* indium tin carbide In2SnC (No. 194): PET-OMAD-S (machine-learned potential) G_VRH 28.99 GPa, E_Hill 76.26 GPa, elastic constant C11 130.6 GPa, elastic constant C12 47.50 GPa, elastic constant C13 39.02 GPa, elastic constant C33 110.1 GPa